{"formula": "WNi₄Pd", "sg": "F4̄3m, no. 216", "xc": "r²SCAN", "L*": 86, "CIE a*": -7, "yellowness (b*)": 7, "metric chroma C*ab": 10}
{"formula": "Zr₅CoRu₄", "sg": "P4/mmm, no. 123", "xc": "r²SCAN", "L*": 76, "CIE a*": 2, "yellowness (b*)": 1, "metric chroma C*ab": 2}
{"formula": "BaPt₂BiAs", "sg": "P2₁/m, no. 11", "xc": "r²SCAN", "L*": 71, "CIE a*": 4, "yellowness (b*)": 4, "metric chroma C*ab": 6}
{"formula": "Ti₄AlSn", "sg": "C2/m, no. 12", "xc": "r²SCAN", "L*": 78, "CIE a*": 0.00, "yellowness (b*)": 2, "metric chroma C*ab": 2}
{"formula": "Ba2MgPd3Sn4", "sg": "P-4m2", "xc": "r²SCAN", "L*": 78, "CIE a*": 0.00, "yellowness (b*)": 27, "metric chroma C*ab": 27}
{"formula": "BaPd₃Zn₉", "sg": "C2/m, no. 12", "xc": "r²SCAN", "L*": 84, "CIE a*": 1, "yellowness (b*)": 7, "metric chroma C*ab": 7}
{"formula": "Sc3Zn11", "sg": "Immm", "xc": "r²SCAN", "L*": 78, "CIE a*": 2, "yellowness (b*)": 5, "metric chroma C*ab": 6}
{"formula": "LiPd2Al4", "sg": "R-3m", "xc": "r²SCAN", "L*": 79, "CIE a*": 26, "yellowness (b*)": 30, "metric chroma C*ab": 39}
{"formula": "MgCuZn₁₁", "sg": "C2/m, no. 12", "xc": "r²SCAN", "L*": 90, "CIE a*": 0.00, "yellowness (b*)": -1, "metric chroma C*ab": 1}
{"formula": "Ba₂AgAu₄Zn₃", "sg": "P4̄m2, no. 115", "xc": "r²SCAN", "L*": 84, "CIE a*": 0.00, "yellowness (b*)": -3, "metric chroma C*ab": 3}
{"formula": "TbNiB4", "sg": "I4/mmm", "xc": "r²SCAN", "L*": 74, "CIE a*": 0.00, "yellowness (b*)": 6, "metric chroma C*ab": 6}
{"formula": "Ta₂Nb₅Ga", "sg": "I4/mmm, no. 139", "xc": "r²SCAN", "L*": 82, "CIE a*": 2, "yellowness (b*)": 9, "metric chroma C*ab": 10}